| Crystal | Symmetry | Case | Method | Remark | Result |
|---|---|---|---|---|---|
| single Si_Ti substitution 2.2 Å below the (100) surface of TiN | - | - | RPBE on rescaled rev-vdW-DF2 geometries | the same calculation in rev-vdW-DF2 missed its lab check on pure metals; run without spin, though it may be magnetic; reference state: run without spin, though it may be magnetic | segregation energy (from the like site 4.2 Å deep, negative if this site is favored) 0.13 eV |
| ruthenium metal (Ru) | P6_3/mmc | Te on Ru's site at the coherent twin boundary on (10-11) | PBEsol on r2SCAN geometries | not checked against measurements | segregation energy (on the tighter site in the fault plane, negative if bound) -0.475 eV |
| elemental silicon (Si) | Fd-3m | interstitial Fe at the extrinsic stacking fault on (111), charge state 0 | HSE06 on r2SCAN geometries (VASP) | not checked against measurements | segregation energy (on the site in or beside the fault that is lowest in r2SCAN, but not in this method, negative if bound) 0.110 eV |
| Sb in place of one Ti atom 1.0 Å below the Si-terminated C49-TiSi2(021) surface | - | axes a < c < b, Sb relaxes off the site | r2SCAN+rVV10 on rescaled rev-vdW-DF2 geometries | the same calculation in rev-vdW-DF2 missed its lab check on pure metals; the real surface would probably be partly covered by its own adatoms; metastable, as the impurity lies lower away from the site; reference state: metastable, as a structure with a displaced host atom lies over 1 eV lower | segregation energy (from the like site 4.5 Å deep, negative if this site is favored) -3.55 eV |